DFT results

1. HBr adsorbed on bare amorphous HfO2, coverage 0.84 per nm², intact: ωB97M-V//r²SCAN+rVV10 (remark: not checked against measurements; one small patch, and a learned potential made the glass; at best metastable, as a reacted form is lower in r2SCAN+rVV10) adsorption energy (negative if bound) -0.62 eV
2. RuF5 adsorbed on Ru(0001) with a precoverage of 7.9 NH nm⁻², 1.02 nm² cell: RPBE//rev-vdW-DF2 (remark: the same calculation in rev-vdW-DF2 missed its lab check on clean surfaces; the layer rearranges into a higher form than its reference, and a lower one may exist) adsorption energy (negative if bound) -2.07 eV, change in adsorption energy from the clean surface (positive if weaker) 0.75 eV
3. atomic N adsorbed on fluorinated hexagonal La2O3(0001), with 15.0 F per nm², coverage 0.83 per nm²: RPBE-D3//r²SCAN+rVV10 (remark: not checked against measurements; one of several forms of this termination; the surface is metastable, as it has a lower form; a bond of the surface opens) adsorption energy (negative if bound) -1.94 eV, adsorption energy (against half a free N2 molecule) 3.12 eV
4. O2 adsorbed on fluorinated bixbyite Y2O3(111), with 9.3 F per nm², coverage 0.52 per nm², intact: HSE06-D3//r²SCAN+rVV10 (remark: not checked against measurements; one of several forms of this termination) adsorption energy (negative if bound) -0.13 eV
5. SiMe3(NMe2) adsorbed on AlN(10-10), with one F on each top Al and one H on each top N, coverage 1.08 per nm², intact: HSE06-D3//r²SCAN+rVV10 (remark: not checked against measurements) adsorption energy (negative if bound) -0.70 eV
6. CoCp2 adsorbed on Co/Si-terminated CoSi(100) precovered with 1.9 (Cp) per nm², 1.56 nm² cell: optB88-vdW//rev-vdW-DF2 (remark: the same calculation in rev-vdW-DF2 missed its lab check on clean surfaces) adsorption energy (negative if bound) -1.46 eV, change in adsorption energy from the clean surface (positive if weaker) -0.06 eV
7. WBr5(ads) on Si-terminated t-WSi2(112) with preadsorbed Si (14.5 nm⁻²), 1.24 nm² cell: rev-vdW-DF2 (remark: this method missed its lab check on clean surfaces; it may split as it lands; the search may have missed a lower arrangement of the layer) adsorption energy (negative if bound) -3.26 eV, change in adsorption energy from the clean surface (positive if weaker) 0.16 eV
8. BCl3/4H-SiC(11-20) (bare), coverage 0.93 per nm², intact: r²SCAN+rVV10 (remark: this method missed its lab check; at best metastable, as a reacted form is lower in r2SCAN+rVV10) adsorption energy (negative if bound) -3.20 eV